Calculated properties

We ran HSE06 hybrid DFT on BaSeO3 (barium selenite) [P2_1/c] and found that its computed Eg^dir is 5.60 eV and its computed Eg (with SOC) is 5.60 eV.

When CuSiF6·4H2O [P21/c] is calculated with r2SCAN+U+rVV10, the computed Eg^dir is 3.26 eV.

We ran HSE06 hybrid DFT on Cs2TlRhF6 [Fm-3m] and found that its computed Eg^dir is 4.37 eV, its computed Eg (with SOC) is 4.08 eV and its computed minimum direct band gap with spin-orbit coupling is 4.10 eV.

When Cd3K2Te4 [Pnma] is calculated with HSE06 hybrid DFT, the computed Eg^dir is 2.36 eV, the computed Eg (with SOC) is 2.11 eV and the computed minimum direct band gap with spin-orbit coupling is 2.11 eV. In experiments on Cd3K2Te4 (phase not stated), the band gap is 2.26 eV.

We ran HSE06 hybrid DFT on WDyO4Br [P-1] (remark: 4f levels left out) and found that its computed Eg^dir is 3.96 eV, its computed Eg (with SOC) is 3.63 eV and its computed minimum direct band gap with spin-orbit coupling is 3.88 eV.

We ran HSE06 hybrid DFT on MgBaBr4 [I4_1/a] and found that its computed Eg^dir is 5.52 eV and its computed Eg (with SOC) is 5.44 eV.

When C10H6BrN3S [P-1] is calculated with HSE06 hybrid DFT, the computed Eg^dir is 3.29 eV and the computed Eg (with SOC) is 3.22 eV.

When HgCsBr2F [P2_1/m] is calculated with HSE06 hybrid DFT, the computed Eg^dir is 3.21 eV, the computed Eg (with SOC) is 3.16 eV and the computed minimum direct band gap with spin-orbit coupling is 3.16 eV.

When TlInP2Se6 [P-1] is calculated with HSE06 hybrid DFT, the computed Eg^dir is 2.35 eV, the computed Eg (with SOC) is 2.15 eV and the computed minimum direct band gap with spin-orbit coupling is 2.29 eV.

We ran HSE06 hybrid DFT on CaSe2 [I4/mcm] and found that its computed Eg^dir is 2.54 eV and its computed Eg (with SOC) is 1.25 eV.

When AlCsP2S7 [C2] is calculated with HSE06 hybrid DFT, the computed Eg^dir is 3.71 eV and the computed Eg (with SOC) is 3.69 eV.

We ran HSE06 hybrid DFT on ZrHf2Li6N6 [P-31m] and found that its computed Eg^dir is 3.52 eV, its computed Eg (with SOC) is 2.83 eV and its computed minimum direct band gap with spin-orbit coupling is 3.53 eV.